Computed values

| Crystal | Symmetry | Method | Remark | Energy of mixing from K4OBr2 and Na4OBr2 in the I4/mmm structure [meV/atom] |
|---|---|---|---|---|
| Na3KOBr2 | Immm | PBEsol | doubtful: the cell and its end members may not have kept one structure | 47.13 |
| Na2K2OBr2 | I4/mmm | WC | doubtful: the cell and its end members may not have kept one structure | 65.27 |